Computed values

With r²SCAN, we obtain for Bi2HgO5 (space group Pbca) a G-modulus of 28 GPa and a Young's modulus of 74 GPa.